Calculated properties

At the r²SCAN level, Vac_{As}^0 in TiCoAs in Pnma (As-rich conditions) shows a formation enthalpy of 4.02 eV.

At the r²SCAN level, Vac_{B}^0 in La6BO6N3 in Cmcm (B-rich conditions) (remark: ends as another defect, in which one N atom has moved into the empty site) shows a formation enthalpy of 5.11 eV.

According to r²SCAN, a neutral Ta vacancy in Ta3Sb in Pm-3n (Ta-rich) has a formation enthalpy of 2.52 eV.

At the r2SCAN+rVV10 level, Vac_{C}^0 in C6H8CoO4 in C2/c (Wyckoff position 8f (0.14, 0.36, 0.06), in the C-rich limit) shows a formation enthalpy of 0.71 eV.